Simulation summary

HSE06 hybrid DFT predicts that a neutral Br vacancy defect (VBr) (site 6 of 6) in CsLi2YBr6 (P1, #1) (30-atom cell, from the pure elements) has an E_f of 4.20 eV.
HSE06 hybrid DFT predicts that neutral antisite Se on the B sublattice (SeB) in K2B2Se7 (P-1, #2) (44-atom cell, from the pure elements) (remark: doubtful: it includes the strain energy of another functional's geometry) has an E_f of 2.73 eV.
HSE06 hybrid DFT predicts that neutral antisite Bi on the La sublattice (BiLa) in Rb2LaBiS4 (P2/m, #10) (32-atom cell, from the pure elements) has an E_f of 5.13 eV.
r2SCAN meta-GGA gives a neutral S vacancy defect (VS) (3-fold site) in a sheet of Sb2STe2 (40-atom cell, from the pure elements) (remark: doubtful: the cells may differ in a second way, such as a distortion that only some of them made, so their differences needn't come from the stated change) an E_f of 1.00 eV.
HSE06 hybrid DFT gives neutral antisite As on the In sublattice (AsIn) in InGaAl4As6 (P3m1, #156) (48-atom cell, from the pure elements) (remark: doubtful: it includes the strain energy of another functional's geometry) an E_f of 1.72 eV.
HSE06 hybrid DFT gives a neutral Si vacancy defect (VSi) (10-fold site) in Y5Si3 (I4/mcm, #140) (32-atom cell, Y-rich) (remark: doubtful: it includes the strain energy of another functional's geometry) an E_f of 1.44 eV.
HSE06 hybrid DFT gives neutral antisite Ga on the P sublattice (GaP) (next to 4 In) in In3Ga2P2Sb3 (Cm, #8) (30-atom cell, from the pure elements) (remark: doubtful: it includes the strain energy of another functional's geometry) an E_f of 2.19 eV.
r2SCAN meta-GGA gives a neutral Ge vacancy defect (VGe) (site 3 of 3) in Si6CGe5 (P1, #1) (36-atom cell, from the pure elements) an E_f of 2.62 eV.
r²SCAN+rVV10 gives a neutral Tl vacancy defect (VTl) in Tl2Fe3S4 (C2/m, #12) (36-atom cell, from the pure elements) (remark: doubtful: it includes the strain energy of another functional's geometry) an E_f of -4.97 eV.
PET-MAD-S 1.6 (machine-learned potential) predicts that a neutral Hf vacancy defect (VHf) (site 2 of 2) in Hf3ZrRu4 (Pmmm, #47) (32-atom cell, from the pure elements) has an E_f of 3.92 eV.
HSE06 hybrid DFT predicts that a neutral native N interstitial (N_i) in PbC2N2S2 (C2/c, #15) (28-atom cell, from the pure elements) has an E_f of 2.19 eV.
SevenNet-0 (machine-learned potential) gives a neutral Y vacancy defect (VY) in Y2Ir4Ge3Si (P-4m2, #115) (40-atom cell, from the pure elements) an E_f of 3.96 eV.